Calculated properties

pilsenite (Bi4Te3) [R-3m], (11-20) surface, 6.7 Å film / PBEsol / work function 4.4 eV
TaPd6Cu5, (010) film, about 12 Å thick ({110} on the underlying tetragonal axes), with Ni for the outermost Cu / HSE06 (remark: doubtful) / work function 4.4 eV
MnNiN2 [I-42d], (110) surface plane, 4.5 Å thick film / PBEsol / work function 4.9 eV
WB2 [R-3m], (11-20) surface, 7.5 Å film / PBEsol / work function 5.0 eV
Ti3WRu4 [R-3m], (11-20) surface plane, 4.3 Å thick film / HSE12s / work function 4.5 eV
Ag2In2Sn [P4/mbm], (101) surface, 6.1 Å film / MVS / work function 4.0 eV
ScZr8 [I4/mmm], (001) surface plane, 4.4 Å thick film / HSE06 / work function 3.7 eV
LaIrIn2 [Cmcm], (001) surface, 16.3 Å film / rev-vdW-DF2 / work function 4.0 eV
Ru2CoCuAl4, film, in (110) orientation,, thickness ~8 Å, Ir replacing the outermost Al atoms / LDA / work function 5.3 eV
ScIn2GaN4 [C2/m], (010) surface plane, 8.0 Å thick film / PBEsol / work function 4.3 eV
Co4PtNi [P6/mmm], (11-20) surface, 4.0 Å film / HSE06 (remark: doubtful: the cells may be in different spin or electronic states, so their differences needn't come from the stated change) / work function 4.5 eV
Ni3Sb [I4/mmm], (100) surface plane, 3.7 Å thick film / PBEsol / work function 4.6 eV